Task: estimate the HSE06 result for tetragonal ordered Ba<sub>0.5</sub>Sr<sub>0.5</sub>SnN<sub>2</sub> [I-4] (uniaxially strained by +1% along [110], zero transverse strain).
Answer: computed direct gap E<sub>g</sub>,dir 2.209 eV

Q: What does r²SCAN+rVV10 give for monoclinic ordered In<sub>0.5</sub>Ga<sub>0.5</sub>As [Cm]?
A: The computed energy gap is 0.36 eV.
When In0.5Ga0.5As (alloy, F-43m) is measured, the band gap is 0.81 eV.

Task: estimate the r²SCAN result for orthorhombic Ga<sub>2</sub>BiSbO<sub>8</sub> [Immm] (cell parameters taken from Al<sub>2</sub>BiSbO<sub>8</sub>) (remark: without LO-TO splitting).
Answer: top zone-centre optical mode 815 1/cm

Task: estimate the MS2 result for monoclinic Sc<sub>3</sub>TlIn<sub>2</sub>Te<sub>6</sub> [C2/m] (remark: doubtful: it includes the strain energy of another functional's geometry).
Answer: formation energy per atom -0.89 eV atom⁻¹

Task: estimate the r²SCAN result for Ca2RhPt3 [R-3m] (remark: without LO-TO splitting).
Answer: top zone-centre optical mode 238 1/cm

Q: What does LDA give for rhombohedral SrCdAsI [R-3m] (biaxial ε<sub>∥</sub> = +2%, (0001) plane)?
A: The atomic volume is 31.1 Å^3/atom.

Task: estimate the HSE06 result for Ag2In2Zr2Te5Se [Pm].
Answer: computed energy gap 0.31 eV

Task: estimate the r²SCAN result for cubic TiAg<sub>2</sub>Al [Fm-3m].
Answer: lowest zone-center optical phonon frequency (negative if imaginary) 114.2 1/cm